Computed values

Compound & Space group & Method & Result \\
\hline
orthorhombic KMg₃In₂ & Immm, orthorhombic & r²SCAN & mean Bader charge (K) 0.73 e; mean Bader charge (Mg) 1.30 e; mean Bader charge (In) -2.31 e \\
orthorhombic Rb₂PtTe₂ & Immm, orthorhombic & r2SCAN+rVV10 & mean Bader charge (Rb) 0.77 e; mean Bader charge (Pt) -0.52 e; mean Bader charge (Te) -0.51 e \\
LaRuGe3 & I4mm & r²SCAN & mean Bader charge (La) 1.56 e; mean Bader charge (Ru) -0.79 e; mean Bader charge (Ge) -0.26 e \\
MgCrP2O7 & P-1 & r2SCAN+U & mean Bader charge (Mg) 1.79 e; mean Bader charge (Cr) 1.54 e; mean Bader charge (P) 3.90 e; mean Bader charge (O) -1.59 e \\
YMnGa6 & P4/mmm & r²SCAN & mean Bader charge (Y) 1.63 e; mean Bader charge (Mn) 0.30 e; mean Bader charge (Ga) -0.32 e \\
triclinic C₄H₁₂N₁₀O₈ & P1̄, triclinic & r2SCAN+rVV10 & mean Bader charge (C) 1.24 e; mean Bader charge (H) 0.55 e; mean Bader charge (O) -0.72 e; mean Bader charge (N) -0.58 e \\
monoclinic Sc₈Ni₂Ru & C2/m, monoclinic & r²SCAN & mean Bader charge (Sc) 1.23 e; mean Bader charge (Ni) -3.02 e; mean Bader charge (Ru) -3.80 e \\
ThCr2Si2-type PrCo₂P₂ & - & r²SCAN & mean Bader charge (Pr) 1.59 e; mean Bader charge (Co) 0.07 e; mean Bader charge (P) -0.87 e \\
orthorhombic YCoAl & Pnma, orthorhombic & r²SCAN & mean Bader charge (Y) 1.49 e; mean Bader charge (Co) -2.02 e; mean Bader charge (Al) 0.53 e \\
trigonal KAgCeBr₆ & P3̄1c, trigonal & r2SCAN+rVV10 & mean Bader charge (K) 0.85 e; mean Bader charge (Ag) 0.57 e; mean Bader charge (Ce) 2.07 e; mean Bader charge (Br) -0.58 e \\
Fr2NaGaF6 & R-3m & r²SCAN & mean Bader charge (Fr) 0.94 e; mean Bader charge (Na) 0.91 e; mean Bader charge (Ga) 2.17 e; mean Bader charge (F) -0.83 e \\
Tl3NpSn2S6 & C2/m & r2SCAN+rVV10 & mean Bader charge (Tl) 0.59 e; mean Bader charge (Np) 1.98 e; mean Bader charge (Sn) 1.21 e; mean Bader charge (S) -1.03 e \\
orthorhombic CaCrSi₂O₆ & Pbca, orthorhombic & r2SCAN+U & mean Bader charge (Ca) 1.61 e; mean Bader charge (Cr) 1.48 e; mean Bader charge (Si) 3.32 e; mean Bader charge (O) -1.62 e \\
rhombohedral Fe₃Nb(PO₄)₆ & R3, rhombohedral & r2SCAN+U & mean Bader charge (Fe) 2.10 e; mean Bader charge (Nb) 3.03 e; mean Bader charge (P) 3.91 e; mean Bader charge (O) -1.37 e \\
rhombohedral NaLiHg₂Cl₆ & R3̄, rhombohedral & r2SCAN+rVV10 & mean Bader charge (Na) 0.87 e; mean Bader charge (Li) 0.91 e; mean Bader charge (Hg) 0.92 e; mean Bader charge (Cl) -0.60 e \\
tetragonal Ta₂Pd₉Te & P4/mmm, tetragonal & r²SCAN & mean Bader charge (Ta) 1.63 e; mean Bader charge (Pd) -0.36 e; mean Bader charge (Te) -0.01 e \\
tetragonal Rh₅Zn₄Ga & P4/mmm, tetragonal & r²SCAN & mean Bader charge (Rh) -0.51 e; mean Bader charge (Zn) 0.47 e; mean Bader charge (Ga) 0.69 e \\
tetragonal Ti₂VPt & P4₂/mmc, tetragonal & r²SCAN & mean Bader charge (Ti) 1.01 e; mean Bader charge (V) 0.58 e; mean Bader charge (Pt) -2.60 e \\
orthorhombic Sc₂CoP & Amm2, orthorhombic & r²SCAN & mean Bader charge (Sc) 1.53 e; mean Bader charge (Co) -1.32 e; mean Bader charge (P) -1.73 e \\
AgIrO3 & P-1 & r²SCAN & mean Bader charge (Ag) 0.77 e; mean Bader charge (Ir) 1.97 e; mean Bader charge (O) -0.91 e \\
tetragonal MoPd₅Au₂ & I4/mmm, tetragonal & r²SCAN & mean Bader charge (Mo) 1.08 e; mean Bader charge (Pd) -0.16 e; mean Bader charge (Au) -0.14 e \\
orthorhombic RbNpCl₂F₆ & Immm, orthorhombic & r2SCAN+rVV10 & mean Bader charge (Rb) 0.93 e; mean Bader charge (Np) 3.02 e; mean Bader charge (Cl) 0.02 e; mean Bader charge (F) -0.66 e \\
CuTaS2 & P63/mmc & r²SCAN & mean Bader charge (Cu) 0.40 e; mean Bader charge (Ta) 1.63 e; mean Bader charge (S) -1.01 e \\
orthorhombic La₂MgO₄ & Cmce, orthorhombic & r²SCAN & mean Bader charge (La) 2.09 e; mean Bader charge (Mg) 1.74 e; mean Bader charge (O) -1.48 e \\